Computed values

r2SCAN+D3(BJ) gives AlGa3Te3Se (Cm, no. 8) a calculated VBM–CBM gap of 0.8 eV.